Simulation summary

Calculations on amorphous Ta22.8Al8O69.1 with r2SCAN meta-GGA (remark: a learned potential made the glass) yield a dielectric constant κ (static) of 14.085. Calculations on amorphous indium-silicon-tellurium (20 at.% In, 29 at.% Si and 51 at.% Te) with r2SCAN+rVV10 (remark: a learned potential made the glass; this method failed its lab check; its conductivities tend to be low) yield a vibrational thermal conductivity at 600 K in the Allen–Feldman model of 0.130 W/m-K. With r2SCAN+rVV10, we obtain for amorphous Al54Mg46 oxynitride with 29% N (remark: a learned potential made the glass) a density of 2.957 g/cm^3, a Young modulus of 155.402 GPa, a mean number of nearest neighbours around a cation of 4.326, an average bond distance of 1.935 Å and a per-atom formation energy of -2.473 eV atom⁻¹. Calculations on amorphous La22.4Hf12.5Ta1.8O63.2 with r2SCAN+rVV10 (remark: a learned potential made the glass; this method failed its lab check; its conductivities tend to be low) yield a vibrational thermal conductivity at 100 K in the Allen–Feldman model of 0.425 W/m-K, a vibrational thermal conductivity at 150 K in the Allen–Feldman model of 0.563 W/m-K, a vibrational thermal conductivity at 200 K in the Allen–Feldman model of 0.658 W/m-K, a vibrational thermal conductivity at 250 K in the Allen–Feldman model of 0.722 W/m-K, a vibrational thermal conductivity at 400 K in the Allen–Feldman model of 0.817 W/m-K and a vibrational thermal conductivity at 500 K in the Allen–Feldman model of 0.845 W/m-K. Calculations on amorphous silicon-selenium (44 at.% Si and 56 at.% Se) with r2SCAN+rVV10 (remark: a learned potential made the glass) yield a phonon heat capacity Cv(100 K) in the harmonic approximation of 0.230 J g⁻¹ K⁻¹, a phonon heat capacity Cv(150 K) in the harmonic approximation of 0.295 J g⁻¹ K⁻¹, a phonon heat capacity Cv(200 K) in the harmonic approximation of 0.339 J g⁻¹ K⁻¹, a phonon heat capacity Cv(250 K) in the harmonic approximation of 0.367 J g⁻¹ K⁻¹, a phonon heat capacity Cv(300 K) in the harmonic approximation of 0.386 J g⁻¹ K⁻¹ and a phonon heat capacity Cv(400 K) in the harmonic approximation of 0.408 J g⁻¹ K⁻¹. Calculations on an Ir-on-Hf substitution (Ir_Hf) in amorphous HfSiO4 with HSE06 hybrid DFT (remark: this method missed its lab check; a learned potential made the glass; only 3 of 6 sites gave a value) yield a 1σ site-to-site variation in the vertical trap level above EV, charge state change -1 to -2 of 1.13 eV. With r2SCAN+rVV10, we obtain for amorphous Si32.6B9.7O13.3N44.4 (remark: a learned potential made the glass) a phonon heat capacity Cv(100 K) in the harmonic approximation of 0.178 J g⁻¹ K⁻¹, a phonon heat capacity Cv(150 K) in the harmonic approximation of 0.331 J g⁻¹ K⁻¹, a phonon heat capacity Cv(200 K) in the harmonic approximation of 0.476 J g⁻¹ K⁻¹, a phonon heat capacity Cv(250 K) in the harmonic approximation of 0.605 J g⁻¹ K⁻¹, a phonon heat capacity Cv(300 K) in the harmonic approximation of 0.717 J g⁻¹ K⁻¹ and a phonon heat capacity Cv(400 K) in the harmonic approximation of 0.889 J g⁻¹ K⁻¹. Calculations on amorphous Si23.2Zr9.5Sr6.6Mg2.1O26.9N31.6 with r2SCAN+rVV10 (remark: a learned potential made the glass) yield a phonon heat capacity Cv(500 K) in the harmonic approximation of 0.682 J g⁻¹ K⁻¹ and a phonon heat capacity Cv(600 K) in the harmonic approximation of 0.718 J g⁻¹ K⁻¹.